Computed values

tetragonal TiTa₂O₆ in P4₂/mnm, temperature: 300 by Boltzmann equation in r²SCAN+U -> average frequency-normalised phonon broadening at 300 K from r2SCAN+U Boltzmann transport calculations 2.13 %, wave-like tunneling fraction of the lattice thermal conductivity at 300 K from the Boltzmann transport equation with r2SCAN+U 5.91 %
CdMn3In8O16 in P-4m2, temperature: 300, grain: 50 by Boltzmann equation in r²SCAN+U -> average frequency-normalised phonon broadening at 300 K from r2SCAN+U Boltzmann transport calculations 1.46 %, wave-like tunneling fraction of the lattice thermal conductivity at 300 K from the Boltzmann transport equation with r2SCAN+U 3.12 %
rhombohedral Bi₇Mo₇O₃₀ in R3, temperature: 300 by Boltzmann equation in r²SCAN+U -> average frequency-normalised phonon broadening at 300 K from r2SCAN+U Boltzmann transport calculations 9.40 %
cubic LiAlCr₄O₈ in F-43m, temperature: 300 by Boltzmann equation in r²SCAN+U -> average frequency-normalised phonon broadening at 300 K from r2SCAN+U Boltzmann transport calculations 0.36 %, wave-like tunneling fraction of the lattice thermal conductivity at 300 K from the Boltzmann transport equation with r2SCAN+U 0.58 %
CuMgPt2O6 in Cmmm, temperature: 300 by Boltzmann equation in r²SCAN+U -> average frequency-normalised phonon broadening at 300 K from r2SCAN+U Boltzmann transport calculations 1.24 %, wave-like tunneling fraction of the lattice thermal conductivity at 300 K from the Boltzmann transport equation with r2SCAN+U 0.94 %
cubic MgNi₃O₄ in Pm-3m, temperature: 300, grain: 20 by Boltzmann equation in r²SCAN+U -> average frequency-normalised phonon broadening at 300 K from r2SCAN+U Boltzmann transport calculations 1.14 %, wave-like tunneling fraction of the lattice thermal conductivity at 300 K from the Boltzmann transport equation with r2SCAN+U 0.79 %
rhombohedral MgVO₂ in R-3m, temperature: 300 by Boltzmann equation in r²SCAN+U -> average frequency-normalised phonon broadening at 300 K from r2SCAN+U Boltzmann transport calculations 0.57 %, wave-like tunneling fraction of the lattice thermal conductivity at 300 K from the Boltzmann transport equation with r2SCAN+U 0.47 %
3R-CuAlO₂, temperature: 300 by Boltzmann equation in r²SCAN+U -> average frequency-normalised phonon broadening at 300 K from r2SCAN+U Boltzmann transport calculations 1.85 %, wave-like tunneling fraction of the lattice thermal conductivity at 300 K from the Boltzmann transport equation with r2SCAN+U 0.27 %
FeAl(BO3)2 in R-3, temperature: 300 by Boltzmann equation in r²SCAN+U -> average frequency-normalised phonon broadening at 300 K from r2SCAN+U Boltzmann transport calculations 0.78 %, wave-like tunneling fraction of the lattice thermal conductivity at 300 K from the Boltzmann transport equation with r2SCAN+U 1.44 %
CuZnVO4 in C2221 by Boltzmann equation in r²SCAN+U -> average frequency-normalised phonon broadening at 300 K from r2SCAN+U Boltzmann transport calculations 10.77 %
tetragonal MgNiO₂ in P4/mmm, temperature: 300 by Boltzmann equation in r²SCAN+U -> average frequency-normalised phonon broadening at 300 K from r2SCAN+U Boltzmann transport calculations 1.00 %, wave-like tunneling fraction of the lattice thermal conductivity at 300 K from the Boltzmann transport equation with r2SCAN+U 1.00 %
orthorhombic NiAlBO₄ in Pnma, temperature: 300 by Boltzmann equation in r²SCAN+U -> average frequency-normalised phonon broadening at 300 K from r2SCAN+U Boltzmann transport calculations 0.96 %, wave-like tunneling fraction of the lattice thermal conductivity at 300 K from the Boltzmann transport equation with r2SCAN+U 2.73 %
orthorhombic MnVSiO₄ in Imma, temperature: 300 by Boltzmann equation in r²SCAN+U -> average frequency-normalised phonon broadening at 300 K from r2SCAN+U Boltzmann transport calculations 1.20 %, wave-like tunneling fraction of the lattice thermal conductivity at 300 K from the Boltzmann transport equation with r2SCAN+U 3.00 %
triclinic K₂BaNi₃O₆ in P-1, temperature: 300 by Boltzmann equation in r²SCAN+U -> average frequency-normalised phonon broadening at 300 K from r2SCAN+U Boltzmann transport calculations 2.03 %, wave-like tunneling fraction of the lattice thermal conductivity at 300 K from the Boltzmann transport equation with r2SCAN+U 14.17 %
calcite-type CrBO₃, temperature: 300, grain: 20 by Boltzmann equation in r²SCAN+U -> average frequency-normalised phonon broadening at 300 K from r2SCAN+U Boltzmann transport calculations 0.53 %, wave-like tunneling fraction of the lattice thermal conductivity at 300 K from the Boltzmann transport equation with r2SCAN+U 0.71 %
tetragonal ZnNiO₂ in P4/mmm, temperature: 300 by Boltzmann equation in r²SCAN+U -> average frequency-normalised phonon broadening at 300 K from r2SCAN+U Boltzmann transport calculations 3.20 %, wave-like tunneling fraction of the lattice thermal conductivity at 300 K from the Boltzmann transport equation with r2SCAN+U 1.84 %
orthorhombic NiFeF₄ in Cmmm, temperature: 300 by Boltzmann equation in r²SCAN+U -> average frequency-normalised phonon broadening at 300 K from r2SCAN+U Boltzmann transport calculations 2.30 %, wave-like tunneling fraction of the lattice thermal conductivity at 300 K from the Boltzmann transport equation with r2SCAN+U 3.00 %
RhWO4 in Cmmm, temperature: 300 by Boltzmann equation in r²SCAN+U -> average frequency-normalised phonon broadening at 300 K from r2SCAN+U Boltzmann transport calculations 0.81 %, wave-like tunneling fraction of the lattice thermal conductivity at 300 K from the Boltzmann transport equation with r2SCAN+U 0.38 %
Pt2VO6 in C2/m, temperature: 300, grain: 50 by Boltzmann equation in r²SCAN+U -> average frequency-normalised phonon broadening at 300 K from r2SCAN+U Boltzmann transport calculations 0.62 %
triclinic ordered K₁.₅Na₁.₅Ni₂O₄ in P1, temperature: 300 by Boltzmann equation in r²SCAN+U -> average frequency-normalised phonon broadening at 300 K from r2SCAN+U Boltzmann transport calculations 5.00 %, wave-like tunneling fraction of the lattice thermal conductivity at 300 K from the Boltzmann transport equation with r2SCAN+U 33.78 %
tetragonal HgNiPtO₄ in P4₁22, temperature: 300, grain: 50 by Boltzmann equation in r²SCAN+U -> average frequency-normalised phonon broadening at 300 K from r2SCAN+U Boltzmann transport calculations 1.66 %, wave-like tunneling fraction of the lattice thermal conductivity at 300 K from the Boltzmann transport equation with r2SCAN+U 10.28 %
rhombohedral MnAl₂GeO₆ in R3, temperature: 300 by Boltzmann equation in r²SCAN+U -> average frequency-normalised phonon broadening at 300 K from r2SCAN+U Boltzmann transport calculations 1.37 %, wave-like tunneling fraction of the lattice thermal conductivity at 300 K from the Boltzmann transport equation with r2SCAN+U 3.37 %